Si (Fd-3m), interstitial F at the 90° Shockley partial, Burgers vector 1/6⟨112⟩, line along ⟨110⟩, glide plane (111), core structure: glide set, with the double-period reconstruction, one defect per 15.4 Å of line
functional: dielectric-dependent r2SCAN hybrid on r2SCAN geometries
remark: the same calculation in r2SCAN missed its lab check
dislocation binding energy of the defect with charge +1, positive if attractive: 0.86 eV

GaAs (F-43m), H interstitial at the Ga-core 30° Shockley partial dislocation, Burgers vector 1/6⟨112⟩, line along ⟨110⟩, glide plane (111), core structure: glide set, with its core atoms paired along the line, one defect per 16.0 Å of line
functional: dielectric-dependent r2SCAN hybrid on r2SCAN geometries
remark: the same calculation in r2SCAN missed its lab check in Si; includes the potential of a charged line, which depends on the cell
dislocation binding energy of the defect with charge +1, positive if attractive: 1.63 eV

SiC (P6_3mc), N_C at the C core of the basal-plane 90° Shockley partial dislocation, 4H polytype, Burgers vector 1/3⟨1-100⟩, line along ⟨11-20⟩, glide plane (0001), core structure: glide set, with the double-period reconstruction, one defect per 12.3 Å of line
functional: HSE06 on r2SCAN geometries
remark: the same calculation in r2SCAN missed its lab check in Si
dislocation binding energy for a Fermi level 0.49 eV above the valence band maximum, positive if attractive: 0.55 eV
dislocation binding energy for a Fermi level 2.91 eV above the valence band maximum, positive if attractive: 2.62 eV

Mo (Im-3m), Cu on Mo's site at the 1/2⟨111⟩ edge dislocation, Burgers vector 1/2⟨111⟩, line along ⟨112⟩, glide plane (110), one defect per 7.7 Å of line
functional: RPBE on PBEsol geometries
remark: the same calculation in r2SCAN missed its lab check in other metals
binding energy to the dislocation (positive = attractive): 1.05 eV